Calculated properties

crystal	symmetry	case	theory	remark	result
trigonal Pb1 Se2 Sn2 Te1	P3m1	-	DFT (r2SCAN)	doubtful: the cell may not be fully relaxed	c 10.72 Å; mean nearest-neighbour (NN) spacing 3.055 Å
reidite (zirconium(IV) silicate)	I4_1/a	-0.75% biaxial strain in the (110) plane	DFT (r2SCAN)	doubtful	average electron effective mass 3.79 mₑ
tetragonal ordered ZnS0.75Se0.25	P-4m2	-	DFT (PBEsol)	-	Hill shear modulus 32.59 GPa; VRH Young's modulus 85.38 GPa; second-order elastic constant C11 127.0 GPa; second-order elastic constant C12 35.63 GPa; second-order elastic constant C13 61.72 GPa
monoclinic Ag1 Al2 Cu1 S3 Te1	Pm	-	PET-OMat-S (machine-learned potential)	-	bulk elastic modulus 49 GPa
orthorhombic Co2 Fe3 Ni2 Pt1	Fmmm	-	DFT (PBEsol)	-	volume 11.4 Å³ per atom
trigonal Ag1 Al4 Co3	P3m1	-	DFT (r2SCAN)	-	total magnetic moment per atom 0.59 Bohr magnetons per atom
tetragonal P1 Si1 Ta1	P4/nmm	-	DFT-LDA	-	E_f -0.72 eV/atom
monoclinic Ba5 N2 S1 Se1	Cm	-	hybrid DFT (HSE06)	-	calculated Eg^dir 1.534 eV
orthorhombic Hg3 Se2 Sn1 Te2	Cmm2	-	B1WC	-	calculated energy band gap 0.56 eV
trigonal Ba1 O6 Pt1 Te1	P312	-	DFT (PBEsol)	-	second-order elastic constant C33 117.7 GPa; second-order elastic constant C44 36.32 GPa; Poisson's ratio from the Hill-averaged bulk and shear moduli 0.329; polycrystalline longitudinal elastic wave velocity vl 4.790 km/s; transverse elastic wave velocity in the polycrystal 2.417 km/s; θD from the mean sound velocity 324.6 K
orthorhombic Ag2 Co1 Cu6 Ni6	Fmm2	at 6 GPa	DFT (PBEsol)	-	total magnetic moment per atom 0.29 Bohr magnetons per atom
trigonal Ga1 In1 O6 W1	P-31c	-	SCAN+rVV10	-	average electron effective mass 1.35 mₑ
monoclinic Hg3 Se4 Te2 Zn3	Cm	-0.8% biaxial strain in the (100) plane	SG4	-	strain energy per atom 0.817 meV atom⁻¹; mean biaxial stress (tension positive) -0.537 GPa
triclinic C24H22N2O4	P-1	-	DD-r²SCANH	-	calculated energy band gap 3.66 eV
monoclinic C8H8N2Se2	C2/c	at 3 GPa	r²SCAN+rVV10	-	average electron effective mass 0.91 mₑ
tetragonal Mo1 O4 Pb2	I4/mmm	-	PET-MAD-S 1.6 (machine-learned potential)	-	volume 14.4 Å³ per atom
C8H6IN	P-1	-	SOGGA11	-	orientationally averaged effective hole mass (harmonic average) 2.404 mₑ
tetragonal As1 Bi1 Cd2 Cs2	P4mm	-	TM	-	electronic density of states near the Fermi level (within about 0.2 eV) 0.072 states/eV per atom
monoclinic Cu2 Hg1 S2 Te2 Zr1	C2	-1.5% uniaxial strain along [001]	hybrid DFT (HSE06)	-	lattice parameter a 13.19 Å; b 5.941 Å; c 5.831 Å; crystal density 5.959 g/cm³; mean nearest-neighbour (NN) spacing 2.456 Å; shortest bond length from S to its first coordination sphere 2.327 Å
cubic ordered Ba0.25Sr0.75O	Pm-3m	-	hybrid DFT (HSE06)	-	calculated Eg^dir 3.915 eV
BeCu2SiS4	Aem2	-	r²SCAN+D3(BJ)	-	calculated energy band gap 1.78 eV
Nb2Rh2TlSb	I-42d	-	rev-vdW-DF2	doubtful: it includes the strain energy of another functional's geometry	E_f -0.20 eV/atom
Pb3HgS4	P-43m	-	r²SCAN-L	-	volume 33.4 Å³ per atom
tetragonal Ba4 Br1 P1 Te2	I4/mmm	-	MS-B86bl	-	E_f -1.76 eV/atom
Ba2CuAgSb2	P-6m2	-2% uniaxial strain along [11-20]	hybrid DFT (HSE06)	-	calculated Eg^dir 0.797 eV; strain energy per atom 3.347 meV atom⁻¹; uniaxial tensile stress (negative in compression) -1.856 GPa
rhombohedral O8 Pt3	R-3	-1% biaxial strain in the (0001) plane	DFT (PBEsol)	-	electronic density of states near the Fermi level (within about 0.4 eV) 0.621 states/eV per atom; strain energy per atom 2.150 meV atom⁻¹; mean biaxial stress (tension positive) -2.983 GPa
tetragonal Au1 O2 Sr1	P4/mmm	-	DFT (r2SCAN)	-	bulk elastic modulus 112 GPa
trigonal Fe2 Sn1	P-3m1	-	TASK	-	total magnetic moment per atom 1.66 Bohr magnetons per atom
rhombohedral F12 Mn1 Sn1 Tl4	R-3m	at 6 GPa	DFT (PBEsol)	-	lattice parameter a 5.709 Å; c 27.84 Å; crystal density 7.730 g/cm³; mean nearest-neighbour (NN) spacing 2.099 Å
CaNi2GeSi	P4/nmm	on the lattice of CaPt2GeSi	HISS	-	electronic density of states near the Fermi level (within about 0.2 eV) 0.340 states/eV per atom
monoclinic La1 Na2 S1 Sb1 Te3	Pm	-	PET-OMat-S+D3(BJ) (machine-learned potential)	-	volume 29.8 Å³ per atom
rhombohedral Cd5 Mg2 Te7	R3m	+2.25% biaxial strain in the (0001) plane, other dimensions held	DFT (PBEsol)	-	calculated energy band gap 0.81 eV